Calculated properties

| Formula | Case | Method | Remark | σ_ion (total, electron impact, 50 eV) [Å²] | σ_ion (total, electron impact, 70 eV) [Å²] | σ_ion (total, electron impact, 100 eV) [Å²] | σ_ion (total, electron impact, 200 eV) [Å²] | σ_ion (total, electron impact, 500 eV) [Å²] | σ_ion (total, electron impact, 1000 eV) [Å²] |
|---|---|---|---|---|---|---|---|---|---|
| gaseous Hf(OH) | name: hydroxohafnium | binary-encounter-Bethe (BEB) theory on G0W0 levels//ωB97X-D3(BJ) | not checked against measurements | 8.98 | 8.82 | 8.18 | 6.21 | 3.58 | 2.16 |